- orthorhombic K<sub>2</sub>VSbS<sub>5</sub> [Pnma]: r²SCAN+rVV10 density 2.79 g/cm³, energy above competing phases 1 meV/atom, cohesive energy 3.81 eV/atom
- rhombohedral W<sub>2</sub>Pt<sub>2</sub>C [R-3m]: r2SCAN bulk modulus 297 GPa
- cubic GaB<sub>31</sub>N<sub>32</sub> [P-43m]: r2SCAN volume 6 Å³ per atom
- Sc3Ni2Si3 [Cmcm]: r2SCAN net magnetic moment 0.0 μB per atom
- rhombohedral TlRhS<sub>2</sub> [R-3m]: HSE06 theoretical band gap 0.1 eV
- Li2CrO4 [R-3], (21-31) surface, no spin: r2SCAN surface energy 0.4 J/m²
- cubic Cu<sub>2</sub>NiAl [F-43m]: r2SCAN shear modulus 46 GPa, Young's modulus 126 GPa
- Lu2O2Te [Pnma]: r2SCAN volume 18 Å³ per atom
- tetragonal BaSrH<sub>4</sub>(201) [P4/mmm]: r2SCAN surface energy 0.4 J/m²
- Mg13Cd4Al12 [I-43m], (110) surface: PBEsol surface energy 0.8 J/m²
- LuAlO3 [Pnma]: PBEsol formation energy -3.4 eV per atom
- trigonal Ba<sub>3</sub>Cu<sub>4</sub>P<sub>2</sub>(01-13) [P-3m1]: r²SCAN+rVV10 surface energy 0.7 J/m²